Simulation summary

Task: estimate the r²SCAN+rVV10 result for a freestanding (101)-oriented tetragonal ZrO2 (P42/nmc) thin film with a thickness of 6 cation layers (indexed using lattice constants 3.6 × 3.6 × 5.2 Å, uncoated, 1 V_O and 2 Zr-site In per lateral cell of 45 Å², dopants confined to the second cation plane from the top) (remark: this method missed its lab check; the doped film is only metastable with the dopants in the middle; includes a rearrangement of a face with the dopants in the middle).
Answer: In segregation energy relative to the film center, negative when favorable -0.429 eV per In